La2Rh2Au [Cmmm], neutral antisite gold on the rhodium sublattice (Au_Rh), 25-atom host supercell, chemical potentials taken from the elemental phases
functional: PET-OMAD-S (machine-learned potential)
E_f: -0.52 eV

Mg3Te2Se [Immm]
functional: r2SCAN
theoretical band-gap energy: 1.05 eV

LaCoBC [P4/nmm]
functional: PET-OMat-S (machine-learned potential)
single-crystal elastic constant C44: 36.83 GPa
Poisson's ratio (Voigt–Reuss–Hill average): 0.319
longitudinal wave speed c_L in a polycrystal: 5.365 km s⁻¹
S-wave velocity of the polycrystalline material: 2.766 km s⁻¹
θ_D^el: 385.5 K

TiTa3Nb2C3 [P3m1], tungsten-for-tantalum substitution (W_Ta) (site 1 of 3), 1 of 12 replaced
functional: OFR2
remark: doubtful: it includes the strain energy of another functional's geometry
substitution energy: 0.56 eV

PdSe2, film with its surfaces parallel to the (11-20) planes, approx. thickness 8 Å, Sn instead of the outermost Pd
functional: SOGGA
average DOS within approximately ±0.2 eV of the Fermi level: 0.210 states/eV per atom

Hf2TaSn2Se10 [C2/m]
functional: rVV10
lowest zone-center optical phonon frequency (negative if imaginary): -115.3 cm⁻¹

LiNbO3-type MgTiO3, iridium-for-titanium substitution (Ir_Ti), 25% Ir-doped
functional: GW (G0W0@r2SCAN)
remark: doubtful
theoretical maximum bandgap in the neighbourhood of the Fermi energy: 1.877 eV
expt.: undoped MgTiO3 (R-3): band gap 3.7 eV (298 K)

Nb2WCrC2 (110) surface [P4mm], d_slab = 4.4 Å
functional: BLYP
remark: doubtful
average DOS within approximately ±0.2 eV of the Fermi level: 0.688 states/eV per atom

Y5Ir2, film with its surfaces parallel to the (001) planes, roughly 7 angstroms thick
functional: PBEsol
lattice parameter a: 6.437 Å
lattice parameter b: 8.446 Å
avg. NN distance r_NN: 2.701 Å
thickness excluding van der Waals radii: 5.705 Å

stannite Cu2CdSnSe4 [I-42m], Bi substituting for Sn, 1 in 4
functional: HSE06
remark: doubtful: it includes the strain energy of another functional's geometry
substitution energy: 1.41 eV

orthorhombic MgGeN2 [Pna21], Si substituting for Ge, 1 in 8
functional: LDA
remark: doubtful: it includes the strain energy of another functional's geometry
substitution energy: -2.39 eV

Ti4C3O [Pm-3m]
functional: MACE-MPA-0 (machine-learned potential)
Hill-averaged shear modulus G_H: 185.8 GPa
Young's modulus E in the Hill approximation: 459.7 GPa
enthalpy of mixing ΔH_mix from the Fm-3m end members TiC and TiO: -44.37 meV atom⁻¹
Poisson's ratio (Voigt–Reuss–Hill average): 0.237
longitudinal wave speed c_L in a polycrystal: 10.34 km s⁻¹
S-wave velocity of the polycrystalline material: 6.068 km s⁻¹

MgZnSi2O6 (001) surface [C2/c], d_slab = 9.9 Å
functional: N12
conduction band minimum below the vacuum level: 3.67 eV

K2LaReN4 [I-4]
functional: HSE06
formation enthalpy: -0.59 eV per atom

tetragonal CrB (100) surface, d_slab = 4.3 Å
functional: r2SCAN
remark: doubtful
average DOS within approximately ±0.2 eV of the Fermi level: 0.645 states/eV per atom
electron spin polarization in an energy window around E_F: 12.79 %
largest local magnetic moment (spin contribution): 2.311 Bohr magnetons

Zr6B2CS3 [P-1], selenium-for-sulfur substitution (Se_S) (site 1 of 2), 1 of 9 replaced
functional: HSE06
average DOS within approximately ±0.4 eV of the Fermi level: 0.264 states/eV per atom